1. bare InP(110), etch step CCl4(g) → CCl3 (near the surface, with no covalent bond to it) + Cl (on 1 In) (CCl4 breaking its C-Cl bond), 1.47 nm² cell: r2SCAN+rVV10 r(Cl-C) at the TS, bond broken 2.51 Å, lower bound on the imaginary frequency of the transition state 190 cm-1